| formula | symmetry | case | functional | remark | result |
|---|---|---|---|---|---|
| Au5YLa4(101) surface | P4/mmm, #123 | 14.4 Å film | WC | - | N(E) within ~0.2 eV of EF 0.863 states/eV per atom |
| CoIrHfSc(110) surface | F-43m, #216 | 6.7 Å film | GGA-PBEsol | - | E_surf 1.94 J m-2 |
| Ru2SrGeP | I4mm, #107 | - | optPBE-vdW | - | N(E) within ~0.4 eV of EF 0.455 states/eV per atom |
| Mo3S5Te | - | P substituting for S (site 3 of 5) in a sheet, 1 in 15 | GGA-PBEsol | doubtful | electron affinity 5.15 eV |
| Ge11Si | Pm, #6 | neutral Ge-site vacancy (site 3 of 11), 48-atom cell, Si-rich | r²SCAN | doubtful | formation energy 2.82 eV |
| Sn2AsTe | R3m, #160 | As-site P, 1 in 7 | r²SCAN | - | ΔE_sub 0.18 eV |
| Mn2PbBr6 | C2/m, #12 | freestanding sheet, 1 layer | r²SCAN+D3(BJ) | - | net spin moment 1.11 μB/atom |
| Ru2Y2Tb3O12 | C2/m, #12 | - | HISS | - | maximum spin magnetic moment on a single atom 5.887 μ_B |
| AgMgCl3(11-20) surface | R-3, #148 | 6.5 Å film | r²SCAN+D4 | - | electron affinity 3.55 eV |
| zinc metasilicate(11-20) surface | R3m, #160 | 6.3 Å film | optPBE-vdW | - | electron affinity 3.80 eV |
| CuZn3O4 | Pm-3m, #221 | - | vdW-DF-C09 | - | computed band-gap energy 0.00 eV |
| OsK2CsO4(100) surface | I-4m2, #119 | 6.4 Å film | HSE | - | net spin moment 0.12 μB/atom |
| Zn2HgSe2Te | P3m1, #156 | - | MACE-MPA-0 (machine-learned potential) | - | volume 28.0 Å³ per atom |
| Mg2BaLi2Si2(10-10) surface | R-3m, #166 | 3.9 Å film | BLYP | doubtful | work function 1.60 eV |
| CrWB(100) surface | Immm, #71 | 9.1 Å film | HSE | - | computed band-gap energy 0.00 eV |
| Rb2AgFeF6 | Fm-3m | Hg substituting for Ag, 1 in 4 | revTPSS | not the ground state; doubtful | total spin moment ms of the cell 19 μ_B |